Simulation summary

compound  space group  theory  remark  result
cubic Rb₂O (111)/cubic CsBr (110) stack  -  r2SCAN+rVV10 with HSE06 band edges  -  hole barrier from the film into the substrate 2.54 eV; electron barrier from the substrate into the film -0.279 eV
zinc-blende BeTe (110) covered by cubic Co₂MnSi (110)  -  r2SCAN+rVV10  this method failed a lab check: work of separation  W_sep 1.79 J/m^2
HgCdTe (68.75% Hg)/CdTe heterojunction, strained to CdTe (110)  -  HSE06+SOC  -  electron barrier from the first layer into the second layer 0.825 eV; hole barrier from the first layer into the second layer 0.335 eV; theoretical band gap of the first layer 0.107 eV; theoretical band gap of the second layer 1.27 eV
Cr₃N₂  R3̄c  r2SCAN+rVV10  -  G 106 GPa; Young's modulus (Y) 266 GPa
I4/mmm SnF4(001) on P63/mmc InGaO3(11-20)  -  r2SCAN+rVV10 with HSE06 band edges  -  hole barrier from the film into the substrate -4.21 eV; electron barrier from the substrate into the film -1.96 eV
palmierite-type Sr₃V₂O₈ (011̄2) covered by cubic SrTiO₃ (110)  -  r2SCAN+rVV10  -  W_sep 1.31 J/m^2; shortest nearest-neighbor distance across the interface 2.27 Å; interface dipole 0.902 eV
trigonal PtSe₂ (0001) deposited on antifluorite K₂Te (111)  -  r2SCAN+rVV10 with HSE06 band edges  this method failed a lab check: a barrier's change between two metals on one substrate  Ec − EF at the interface 2.43 eV; EF − Ev at the interface 0.354 eV
cubic LiBr (100) covered by rock-salt KF (100)  -  r2SCAN+rVV10  -  W_sep 0.311 J/m^2; shortest nearest-neighbor distance across the interface 2.86 Å; interface dipole -1.78 eV
WTe₃O₁₂  R3̄  r2SCAN+rVV10  -  K0 127 GPa
2H-AgAlO₂ (101̄0) covered by cubic BaSnO₃ (110)  -  r2SCAN+rVV10  -  W_sep 0.920 J/m^2; shortest nearest-neighbor distance across the interface 1.97 Å; interface dipole -0.758 eV
DyTcB₂  Pnma  r2SCAN meta-GGA  -  cell volume per atom 12.6 Å^3/atom
tetragonal W₂B (001) deposited on orthorhombic SrSnO₃ (010)  -  r2SCAN+rVV10 with HSE06 band edges  this method failed a lab check: a barrier's change between two metals on one substrate  Ec − EF at the interface 0.188 eV; EF − Ev at the interface 3.39 eV
rhombohedral AlF₃ (0001) covered by cubic BaNbO₃ (111), fit 4  -  r2SCAN+rVV10  this method failed a lab check: work of separation  W_sep 2.33 J/m^2
Fm-3m Li2Se(110) on I-42d CuInSe2(110)  -  r2SCAN+rVV10  -  W_sep 0.990 J/m^2; shortest nearest-neighbor distance across the interface 2.45 Å; interface dipole -0.920 eV
NaCl-type TbTe (100) covered by cubic YSb (100)  -  r2SCAN+rVV10  -  W_sep 1.30 J/m^2; shortest nearest-neighbor distance across the interface 3.07 Å; Φ(film) − Φ(substrate) 0.732 eV
Al0.125Ga0.875N/Al0.6875Ga0.3125N on GaN(10−10)  -  HSE06+SOC  this method failed a lab check: barrier for holes  hole barrier from the first layer into the second layer 0.289 eV
rock-salt LiF (100)/cubic LaAlO₃ (100) stack, fit 3  -  r2SCAN+rVV10 with HSE06 band edges  -  hole barrier from the film into the substrate -3.30 eV; electron barrier from the substrate into the film 3.68 eV
AgNbO₃/NaSbO₃ heterojunction, strained to Ba₀.₅Sr₀.₅TiO₃ (001)  -  a dielectric-dependent hybrid+SOC  this method failed a lab check: barrier for electrons  electron barrier from the first layer into the second layer -0.716 eV
fcc Au (110) covered by hexagonal VB₂ (101̄1)  -  r2SCAN+rVV10  -  W_sep 2.62 J/m^2; shortest nearest-neighbor distance across the interface 2.20 Å; Φ(film) − Φ(substrate) -0.288 eV
1L-SnS₂/1L-phosphorene  -  r2SCAN+rVV10 with HSE06 band edges  unreliable, as it has next to no gap; this method failed a lab check: barrier for holes  hole barrier from the bottom layer into the top layer 1.84 eV
hexagonal Dy (101̄0) deposited on rock-salt LiF (100)  -  r2SCAN+rVV10 with HSE06 band edges  this method failed a lab check: a barrier's change between two metals on one substrate; 4f levels left out  Ec − EF at the interface 4.06 eV; EF − Ev at the interface 7.79 eV
cubic Cu₃NbSe₄ (110) covered by cubic BaSnO₃ (110), fit 2  -  r2SCAN+rVV10  -  W_sep 1.06 J/m^2; shortest nearest-neighbor distance across the interface 1.91 Å; interface dipole -0.0205 eV
cubic MgAl₂O₄ (111) covered by hexagonal Be (0001), fit 2  -  r2SCAN+rVV10  -  shortest nearest-neighbor distance across the interface 1.58 Å; interface dipole 3.64 eV
Fm-3m Pd(111) on Fm-3m Rh(111)  -  r2SCAN+rVV10  -  W_sep 4.34 J/m^2; shortest nearest-neighbor distance across the interface 2.71 Å; Φ(film) − Φ(substrate) 0.168 eV
4H-SiC channel with an a-BeZrO₃ dielectric  -  r2SCAN with hybrid band edges  a learned potential made the glass; this method failed a lab check: barrier for electrons  CBO (barrier for electrons) 0.742 eV
cubic SrCl₂ (110)/cubic CaO (100) stack  -  r2SCAN+rVV10 with HSE06 band edges  -  hole barrier from the film into the substrate -1.36 eV; electron barrier from the substrate into the film -0.0212 eV
CdSe (0001̄) covered by WSi₂  -  r2SCAN with HSE06 band edges  this method failed a lab check: a barrier's change between two contacts on one III–V crystal; this method failed a lab check: a barrier's change between two nitrides or other such compounds on Si or Ge  Ec − EF at the interface -0.116 eV; EF − Ev at the interface 1.53 eV
YO (yttrium monoxide)  R3̄m  r2SCAN meta-GGA  -  magnetic moment 0.00 μB per atom
face-centered cubic Ag (111) deposited on cubic BAs (111)B, fit 2  -  r2SCAN+rVV10 with HSE06 band edges  this method failed a lab check: a barrier's change between two metals on one substrate  Ec − EF at the interface 1.51 eV; EF − Ev at the interface 0.246 eV
R-3m KHoS2(10-14) on I4/mmm Bi2O2Se(103)  -  r2SCAN+rVV10 with HSE06 band edges  4f levels left out  hole barrier from the film into the substrate -0.0141 eV; electron barrier from the substrate into the film 2.22 eV
cubic BaO (100)/cubic CdTe (110) stack  -  r2SCAN+rVV10 with HSE06 band edges  -  hole barrier from the film into the substrate -0.657 eV; electron barrier from the substrate into the film 1.28 eV
Ir (001)/La₂SiO₅ (100)  -  r2SCAN+rVV10 with HSE06 band edges  -  Ec − EF at the interface 3.37 eV